Within r2SCAN+D3(BJ)-ATM, a barium substitutional on titanium in alpha-PbO2-type TiO$_2$ (1 in 16) is found to have an energy of substitution of 6.70 eV.